Simulation summary

1. In2GaAlN4 (Pm), +2% biaxial strain in the (010) plane: PBE0@PBE calculated electronic band gap 2.21 eV
2. orthorhombic AlOCl (Pmmn): DFT-HSE06 calculated electronic band gap 7.22 eV
3. Ga3N2As (I-4m2), -1.5% biaxial strain in the (100) plane: AM05 atomic volume 14.3 A^3/atom
4. trigonal In₃PSb₂ (P3m1): PET-MAD-S 1.6 (machine-learned potential) frequency of the lowest Γ-point optical mode (negative values denote imaginary frequencies) 34.39 cm-1
5. tetragonal Hf₂Ta₃C₅ (I4/mmm): LAK (remark: doubtful: it includes the strain energy of another functional's geometry) E_f -0.84 eV per atom
6. cubic TmSb (F-43m): r2SCAN+rVV10 net magnetic moment μ 1.00 μB per atom
7. orthorhombic ZrSi₂O₆ (C222): SevenNet-l3i5 (machine-learned potential) E_f -2.90 eV per atom
8. tetragonal TeMoO₆ (I4/m): PET-MAD-S 1.6 (machine-learned potential) atomic volume 13.0 A^3/atom
9. orthorhombic Co₆Sr₄SO₁₆ (Fmm2): DFT-r2SCAN net magnetic moment μ 0.00 μB per atom
10. SnSiS2Se2, sheet: DFT-HSE06 calculated electronic band gap 0.84 eV
11. orthorhombic VTi₂HfO₈ (Cmmm), (010) plane strained biaxially by +1.6%: DFT (LDA) (remark: doubtful: the average over energy may be far from the value at the Fermi level itself, and can even change the other way) density of states within about 0.4 eV of the Fermi energy 0.295 states/eV per atom, spin polarisation near the Fermi level 76.58 %
12. hexagonal CoZnMn₂Ge₂ (P-6m2): optB88-vdW net magnetic moment μ 0.91 μB per atom
13. rhombohedral Hf₃Y₂C₄P (R3m): PET-MAD-S 1.6 (machine-learned potential) bulk modulus B0 146 GPa
14. CuAlSn2P4 (I-4): PET-MAD-S 1.6 (machine-learned potential) (remark: without LO-TO splitting) highest optical phonon frequency at Γ 415 cm-1
15. monoclinic LuYSi₂O₇ (C2), (001) plane strained biaxially by -0.8%: DFT-PBE atomic volume 13.0 A^3/atom
16. monoclinic NbGa₂SbO₈ (Cm): r2SCAN+D3(BJ) (remark: doubtful) directionally averaged hole effective mass (harmonic mean) 6.732 m_e
17. tetragonal NiRu₅Ti₄ (P4/mmm): optB88-vdW net magnetic moment μ 0.05 μB per atom
18. TlGaSeTe (Amm2): DFT-PBE atomic volume 30.1 A^3/atom
19. rhombohedral ordered Sn₀.₅Ge₀.₅Te (R-3m), (0001) plane strained biaxially by +1.2%: DFT (LDA) (remark: without LO-TO splitting) highest optical phonon frequency at Γ 144 cm-1
20. Zr3TiN4 (I4/mmm): DFT-r2SCAN density of states within about 0.4 eV of the Fermi energy 0.390 states/eV per atom, energy relative to the P4/mmm ordering 3.024 meV/atom
21. tetragonal Ni₃Pd₃FeMn (P4mm), (001) plane strained biaxially by -0.5%: r2SCAN+rVV10 net magnetic moment μ 1.26 μB per atom
22. chalcopyrite GaCuSe₂: DFT-r2SCAN (remark: without LO-TO splitting) highest optical phonon frequency at Γ 245 cm-1 [experiment: highest zone-centre phonon 273 cm⁻¹ (chalcopyrite, single crystal, E mode, Raman)]
23. Sr5Mn14B6C4 (Fmmm): DFT-PBE atomic volume 12.4 A^3/atom
24. Hf2TiO6 (Immm), at 2 GPa: DFT-PBE atomic volume 10.2 A^3/atom